Calculated properties

Ge4Pd2Sr3 in C2/m, (001) facet, 17.5 Å thick film by r2SCAN => work function 3.42 eV
BaCaLa in P4/nmm, (100) surface, 3.9 Å film by r²SCAN+SOC (remark: doubtful: a label or description may not fit the structure that was computed) => work function 2.46 eV
Hf4Rh3Ru in I4/mmm, (100) facet, 11.3 Å thick film by r²SCAN+SOC => work function 4.24 eV
BaRuIrAs2 in I-4m2, (100) surface, 8.2 Å film by HISS => work function 4.05 eV
SeTi2 in C2/m, (001) facet, 9.1 Å thick film by HSE06 => work function 3.38 eV
CoIr in P-3m1, (10-11) facet, 6.6 Å thick film by PBEsol => work function 4.78 eV
Cu3Ga2Y in P63/mmc, (10-10) facet, 3.5 Å thick film by LDA => work function 4.06 eV
Nb2Si2V in P4/mbm, (101) facet, 12.4 Å thick film by rev-vdW-DF2 => work function 4.21 eV
Ti2FePt in P4/mmm, (110) surface, 6.0 Å film by HSE06 => work function 4.41 eV
Y2IrIn in P4/mmm, (110) surface, 12.1 Å film by vdW-DF3-opt1 => work function 3.65 eV
Ta2NbW5 in I4/mmm, (100) surface, 6.8 Å film by PBEsol => work function 4.82 eV
uranium trisilicide (USi3) in Pm-3m, (311) facet, 12.0 Å thick film by r2SCAN => work function 3.99 eV
Ir3Rh in I4/mmm, (100) facet, 7.6 Å thick film by r²SCAN+rVV10 => work function 5.61 eV
RhTa in P4/mmm, (101) facet, 18.2 Å thick film by HSE06 => work function 4.47 eV
FeCo3Pd2 in P-3m1, (11-20) surface, 7.8 Å film by HSE06 => work function 4.37 eV
CaIrSn3 in I4mm, (100) facet, 7.1 Å thick film by HSE06 (remark: doubtful: the cells may differ in a second way, such as a distortion that only some of them made, so their differences needn't come from the stated change) => work function 4.11 eV
In2Pt in Fm-3m, (311) facet, 3.8 Å thick film by LDA => work function 3.85 eV
BiHfSbZr, (11-20) film, ca. 10 Å thick by rMS-RPBEl => work function 3.77 eV
ordered HfS1.5Te0.5, Te-site As in a sheet, 1 out of 6 by r²SCAN+SOC => work function 5.57 eV
CCo4Fe2Ge2, (101) film, film thickness ~12 Å, {111}-oriented with respect to the parent cubic axes, Rh in place of the outermost Co by PBEsol => work function 4.74 eV
Ti2ZnO in Cmcm, (001) surface, 10.3 Å film by r2SCAN => work function 3.65 eV
Ir5V in Cmmm, (010) facet, 11.4 Å thick film by vdW-DF2 => work function 4.62 eV
ScIr2Ga4 in R-3m, (0001) surface, 13.8 Å film by HSE06 => work function 3.99 eV
HfPt2, (101) film, thickness ≈ 13 Å, indexed as {301} in the underlying tetragonal cell by PBEsol => work function 4.91 eV